Crystal  Space group  Case  Functional  Remark  Result
magnesium oxide MgO  -  P incorporated on the Mg sublattice, defect charge +3, concentration 1e20 cm⁻³, carrier-phonon scattering not included  r2SCAN + T-matrix and Boltzmann transport  this method missed its lab check on dopants that give free carriers; the defect's scattering is probably a little low  mean phonon-defect scattering rate (2 THz) 0.93 ns⁻¹; mean phonon-defect scattering rate (3 THz) 4.0 ns⁻¹; mean phonon-defect scattering rate (4 THz) 13 ns⁻¹; mean phonon-defect scattering rate (6 THz) 140 ns⁻¹; mean phonon-defect scattering rate (8 THz) 130 ns⁻¹; mean phonon-defect scattering rate (12 THz) 200 ns⁻¹
Li₂Sr₃ intermetallic  P4₂/mnm  r2SCAN-relaxed structure  r2SCAN  the structure isn't fully relaxed  product ρλ of resistivity and mean free path (constant mean free path, along a) 33.8 ×10⁻¹⁶ Ω m²; product ρλ of resistivity and mean free path (constant mean free path, along c) 31.1 ×10⁻¹⁶ Ω m²; product ρλ of resistivity and mean free path (constant mean free path, from the conductivity's mean over directions) 32.8 ×10⁻¹⁶ Ω m²